DFT results

* BaRh₂Sb [R3̄m], (112̄0) facet, t_film = 4.5 Å: PBEsol DOS within ~0.2 eV of EF 0.967 states/eV per atom
* BiRu₂Sc [Fm3̄m], (110) facet, t_film = 6.8 Å: mBEEF DOS within ~0.2 eV of EF 0.808 states/eV per atom
* Al₄Co₅In [P4/mmm]: PBEsol DOS within ~0.2 eV of EF 0.440 states/eV per atom, G_VRH 111.1 GPa, Hill-averaged Young's modulus 277.2 GPa, elastic stiffness coefficient c11 311.6 GPa, elastic stiffness coefficient c12 110.1 GPa, elastic stiffness coefficient c13 132.2 GPa
* TiAuAl [I4mm], (110) surface, 8.3 Å film: MGGAC DOS within ~0.2 eV of EF 0.815 states/eV per atom
* MnSb₂ [Pa3̄], (001) facet, t_film = 12.9 Å: PBEsol DOS within ~0.2 eV of EF 0.715 states/eV per atom, DOS spin polarization near EF -25.08 %, highest spin moment of any atom 2.734 μ_B
* C₂Hf₃N [P3̄m1], (101̄0) facet, t_film = 5.6 Å: HSE06 DOS within ~0.2 eV of EF 0.427 states/eV per atom
* Ni₂P₂Ta [P3̄m1], (101̄1) facet, t_film = 13.8 Å: PBEsol DOS within ~0.2 eV of EF 0.570 states/eV per atom
* InRuZr₆ [R3̄]: r2SCAN DOS within ~0.2 eV of EF 0.980 states/eV per atom
* Ge₂Pd₃SiTi₃, (101̄0) surface slab, approximately 11 Å thick, indexed in the ordered unit cell, with Pt on the outermost Ge sites: HSE06 DOS within ~0.2 eV of EF 0.383 states/eV per atom, DOS spin polarization near EF 34.06 %, highest spin moment of any atom 1.006 μ_B
* Sc4RhGa3, (110) film, about 9 Å thick, with Sn for the outermost Ga: r2SCAN DOS within ~0.2 eV of EF 0.785 states/eV per atom
* Cs2OsCl6 [Fm-3m]: PBEsol DOS within ~0.2 eV of EF 0.711 states/eV per atom, DOS spin polarization near EF -99.98 %, G_VRH 6.26 GPa, Hill-averaged Young's modulus 16.00 GPa, elastic stiffness coefficient c11 18.30 GPa, elastic stiffness coefficient c12 8.80 GPa
* Ca₃Y [P4/nmm], (101) facet, t_film = 11.1 Å: WC DOS within ~0.2 eV of EF 1.315 states/eV per atom